Simulation summary

r2SCAN+rVV10 gives a Zn atom (in C2H5OZn; bonded to O, and to 2 O of the surface) of the adsorbed product of the step O-ZnEt* + H2O2 → O-Zn(OEt)* + H2O (earlier: ZnEt2 binds at O-H and loses Et as C2H6) on hydroxylated wurtzite ZnO(0001), with 5.6 bridging OH per nm² (coverage 0.92 per nm²) (remark: the slab has an unscreened polarization field; the product may have lower forms) a d(Zn–O) of 1.98 Å, a shortest Zn–O bond length to the surface of 1.81 Å, a d_max(Zn–O_surf) of 1.91 Å and a perpendicular height above the outermost heavy atom of the adsorbate-free substrate of 0.9 Å.